formula	space group	case	functional	result
Cl2HgO2Pb2	C2/m	-1.2% biaxial strain parallel to (010)	HSE06	computed smallest direct gap 3.190 eV; median energy of the optical transitions 7.409 eV
O9Si4Sn	C2	at 4.5 GPa	r²SCAN0	computed smallest direct gap 5.340 eV